Computed values

formula, symmetry, method, result
Rb3Pb4F12, Im-3, r²SCAN, states at Fermi level with spin-orbit coupling 0.16 per eV per atom
TaRuTe4, Pmn21, r2SCAN+rVV10, resistivity times mean free path along worst axis 145 ×10⁻¹⁶ Ω m²
Ba₂Zn₃GaAl₄, P4̄m2, r²SCAN, mean Bader charge (Ba) 1.16 e; mean Bader charge (Zn) -0.94 e; mean Bader charge (Ga) -1.08 e; mean Bader charge (Al) 0.40 e
MnFe₁₄Ge, Cmmm, r²SCAN, resistivity times mean free path along worst axis 15.6 ×10⁻¹⁶ Ω m²; spin polarisation of current 47 %
NbMoBr6Cl4, P1, r2SCAN+U+rVV10, nearest neighbours (Mo–Cl) 2.27 Å; nearest neighbours (Nb–Cl) 2.31 Å; nearest neighbours (Nb–Br) 2.41 Å; nearest neighbours (Mo–Br) 2.43 Å
Ca6Mg5Al2Si11O36, P1, HSE, computed band gap 6.89 eV
V₆CrFe, Cmmm, r²SCAN, energy of formation -0.03 eV/atom
Pr3BiO6, R-3, r2SCAN shifted to the HSE06 gap, refractive index at long wavelengths 2.10; electronic permittivity 4.41; refractive index at 589 nm 2.16; birefringence at long wavelengths 0.015; birefringence at 589 nm 0.020; Abbe number 24
FeNi₆Cu, P4/mmm, r²SCAN, unscreened plasma energy of free electrons 6.29 eV; least unscreened plasma energy over polarisations 6.12 eV; plasmonic quality −ε1/ε2 at 633 nm 0.60; sunlight absorbed by an opaque piece 29 %; daylight through a 10 nm film 18 %; width of hyperbolic range 0.00 eV
Sr₂Ti₆O₁₁N₂, Cm, r2SCAN shifted to the HSE06 gap, onset of direct absorption at 1 per μm 3.79 eV; computed onset above band gap 0.62 eV; onset of direct absorption at 10 per μm 3.92 eV; direct absorption at 589 nm 0.00 per μm; efficiency of an ideal solar cell 0.5 μm thick by direct absorption 0.5 %
NiRu₂Ir₃, P2₁/m, r²SCAN, unscreened plasma energy of free electrons 4.90 eV; least unscreened plasma energy over polarisations 4.35 eV; plasmonic quality −ε1/ε2 at 633 nm 0.64; sunlight absorbed by an opaque piece 21 %; daylight through a 10 nm film 8 %; width of hyperbolic range 0.00 eV
Ca₈Mn₅Ti₃O₂₄, P4/mmm, r2SCAN+U, magnetisation 0.081 T